Calculated properties

1. Ga3AlAsP3 in Pm: r2SCAN ρ_calc 4.008 g/cm³, average nearest-neighbor distance 2.374 Å, lattice parameter along the a axis 6.749 Å, b 3.897 Å, c 6.750 Å, lattice angle β of the conventional cell 109.5 degrees
2. Na3AsS4 in Pmn2_1: r2SCAN ρ_calc 2.089 g/cm³, average nearest-neighbor distance 2.372 Å, lattice parameter along the a axis 8.603 Å, b 7.406 Å, c 6.789 Å, avg. NN distance at the Na site (4 neighbors) 2.775 Å
3. cubic GeTe in Fm-3m: rVV10 ρ_calc 5.883 g/cm³, average nearest-neighbor distance 3.046 Å, lattice parameter along the a axis 6.092 Å, avg. NN distance at the Te site (6 neighbors) 3.046 Å; vs observed: density 6.14 g/cm³ (halite), a = 6.01 Å (rocksalt)
4. Li7Sb in P-6m2: r2SCAN ρ_calc 1.854 g/cm³, average nearest-neighbor distance 2.928 Å, lattice parameter along the a axis 6.090 Å, c 4.749 Å, avg. NN distance at the Li site (12 neighbors) 3.005 Å